| crystal | space group | case | functional | remark | result |
|---|---|---|---|---|---|
| w-aluminium nitride | - | zirconium–oxygen complex (Zr_Al–O_N), charge 0, spin 1, about Cs symmetry, nucleus: Zr with 4 N at 2.10 to 2.69 Å and 1 O at 2.21 Å, part of the defect and with the most spin | HSE06 | hardly checked against measurements for such a metal; the ground state is unsure; the orbital term is left out, and may be large; the isotropic part lacks core polarization | axial hyperfine parameter b of ⁹¹Zr (defined by A∥ = a + 2b) -7.02 MHz |
| MgZnO2 (Pmc2₁) with 12.5% Mo substitution for Mg (2.6×10²¹ cm⁻³) | - | ordered alloy, periodic array of neutral dopants, at the undoped r2SCAN lattice, site symmetry 1, no spin-orbit coupling | TASK on r2SCAN geometries | not checked against measurements; the host is distorted throughout the cell; another form is close in energy, and other methods may prefer it | ΔE on doping, lowest split VBM level (majority spin) -0.455 eV; spectral weight of the lowest level of the split valence band edge (majority spin) 19 %; doping-induced energy shift of the second-lowest VBM sublevel, majority spin 0.040 eV; majority-spin spectral weight of the second-lowest VBM sublevel 53 % |
| V_As near the In0.5Al0.5As/In0.5Ga0.5As(001) interface, with the In0.5Al0.5As pseudomorphic | - | In0.5Al0.5As side of interface 1, d = 2.2 Å, NN = 2 Al + 2 In | TASK | one site in one model; one charge is only metastable; the defect moves or rebonds away from this site; not converged with the cell's size; the same calculation in HSE06 missed its lab check | Et − Ev (-1/-3), In0.5Ga0.5As 1.22 eV |
| interstitial H in amorphous InGaZnO4 (cooled at 270 K/ps) | - | 168-atom sample no. 7, Fermi level at the conduction band minimum, against ½H2 | HISS | a learned potential made the glass; the activation energy is too high, to judge by measurements | combined formation (lowest) and long-range migration energy, E_f + Eb, in the +1 charge state 0.59 eV |
| amorphous In-Ga-Zn-O (In:Ga:Zn = 10:1:1) | - | O atom (bonded to 3 In and 1 Ga; 3.32 Å from the defect) at an O vacancy (charge 0; the missing O was bonded to 2 In, 1 Ga and 1 Zn; nearest metals In at 1.4 Å, Ga at 1.7 Å, In at 2.5 Å, Zn at 2.6 Å and In at 3.5 Å) | LAK on r2SCAN geometries | such values missed their lab check; a learned potential made the glass | electric quadrupole coupling constant C_Q of the O-17 nucleus 3.01 MHz |
| nickel disilicide | Fm-3m | zinc substituting for nickel (Zn_Ni) | optB86b-vdW on r2SCAN geometries | not checked against measurements | dissolution energy of Zn with elemental bulk Zn and Ni as reference states 2.96 eV |
| In at the Σ5 (001) twist grain boundary in fcc Cu | - | Cu substitutional site, 1.1 Å off the boundary plane, 1 solute/0.64 nm² | r2SCAN | this method missed its lab check | segregation energy ΔE_seg from a bulk Cu substitutional site (negative if bound) -0.44 eV |
| SiH3SiHSiH3 adsorbed on Ru/Si-terminated CsCl-type RuSi(110) precovered with 2.1 tmm per nm² | - | 0.97 nm² cell, tmm: trimethylenemethane | rev-vdW-DF2 | the surface itself rearranges; a bond is so stretched that an adsorbate may be little more than its pieces; the layer rearranges into a higher form than its reference, and a lower one may exist | Bader charge on the adsorbate (net) 0.21 e; Δφ on adsorption -0.07 eV; highest adsorbate normal-mode frequency (harmonic approximation) 2073 cm-1 |
| diamond-cubic germanium | Fd-3m | phosphorus–carbon complex (P_Ge–C_Ge), at the measured lattice, charge -1, C3v symmetry, atom: the defect's P, with 3 Ge as neighbours | r2SCAN | - | largest wavenumber from the one-atom partial Hessian (rest of the lattice frozen) 305 cm-1; second-highest vibrational wavenumber from the single-atom partial Hessian (all other atoms frozen) 305 cm-1; lowest principal Einstein frequency of the atom with the rest of the lattice held fixed 227 cm-1 |
| monoclinic (P21/c) Hf0.5Zr0.5O2 with N on 1.56% of the anion sites and F on 1.56% of the anion sites | - | zero pressure, one Hf16Zr16O62NF SQS | HSE06 on r2SCAN+rVV10 geometries | not checked against measurements | ΔE_HOMO relative to the polar Pca2_1 phase, aligned at the anions 0.00 eV; ΔE_CBM vs polar Pca21 phase (anion alignment) -0.27 eV |
| a Si dangling bond (backed by three C) with B in place of the Si near the interface of Al2O3 on 4H-SiC(0001) | - | 0.9 Å into the 4H-SiC from interface 1, the Si face, (0001), of 4H-SiC against Al2O3 | HISS | one site in one model; shallow levels aren't counted | stable net charge throughout the forbidden gap of the 4H polytype of SiC 0.00 e |
| rearrangement cyclo[CH(CH3)CH2N(CH3)2SiHO]* → SiHOCH(CH2N(CH3)2)(CH3)* on Ni (111) | - | - | RPBE//rev-vdW-DF2 | only an estimate, as no saddle converged; the top lies below the separated reactants or products | activation barrier relative to the adsorbed reactant 0.30 eV |
| Sb2Te3 | - | recoiling Te atom, tetradymite structure, bonded to 6 Sb, 140-atom cell at 0 K, at r2SCAN+rVV10's lattice, kicked about 3° off [0001], 48° from pointing at a bonded neighbour, on a line that passes 2.4 Å from the Sb atom 2.1 Å ahead | r2SCAN molecular dynamics | - | maximum displacement of the primary knock-on atom after a recoil of 6.91 eV 2.15 Å; maximum displacement of the primary knock-on atom after a recoil of 8.29 eV 2.80 Å; maximum displacement of the primary knock-on atom after a recoil of 9.95 eV 3.55 Å; maximum displacement of the primary knock-on atom after a recoil of 10.9 eV 3.97 Å; maximum displacement of the primary knock-on atom after a recoil of 11.9 eV 5.00 Å |
| bare Pt(111) | - | reaction C5H5* + H* → CpH (ligand's removal by adsorbed hydrogen; following CpH → C5H5* + H*), 1.07 nm² cell | transition-state theory on r2SCAN+rVV10 | not checked against measurements; its electronic state is in doubt; the products lie above the transition state | log10[k(100 °C)/s⁻¹] 0.7; log10[k(200 °C)/s⁻¹] 3.3; log10[k(300 °C)/s⁻¹] 5.0; log10[k(400 °C)/s⁻¹] 6.2 |
| C | Fd-3m | Be on C's site next to a vacancy of C, charge +1, spin 1/2, about Cs symmetry, nucleus: C with 3 C at 1.50 to 1.51 Å, 4.1 Å from the atom with the most spin | DD-PBE0 on HSE06 geometries | may not be the lowest state of this charge | isotropic ¹³C hyperfine coupling constant 63.0 MHz; ¹³C anisotropic hyperfine parameter b (A∥ = a + 2b) 25.8 MHz; Voronoi atomic spin population ρ 0.233 electrons |
| CuI + SiCl3 → Cu + SiCl3I abstraction channel in the gas phase | - | - | ωB97M-V//ωB97X-D3(BJ) | this method missed its lab check on transition metals' reaction enthalpies | H(products) − H(reactants) at 298 K -30.5 kJ/mol; reaction free energy ΔG at 100 °C and 1 bar -12.8 kJ/mol; reaction free energy ΔG at 200 °C and 1 bar -8.0 kJ/mol; reaction free energy ΔG at 300 °C and 1 bar -3.3 kJ/mol; reaction free energy ΔG at 400 °C and 1 bar 1.3 kJ/mol |